Simulation summary

amorphous SiO2 presenting 1.4 free OH per nm², ligand transfer O* + SOF2 → O-SOF* + F*, which hands F to a top Si atom (originally bonded to 4 O), lateral cell area of 1.45 nm² by r2SCAN+rVV10 (remark: one patch of a glass that a learned potential made; the site is in a strained three-membered ring; the surface is metastable, as it has a lower form) => length of the new F-Si bond in the product 1.60 Å, length of the new S-O bond in the product 1.62 Å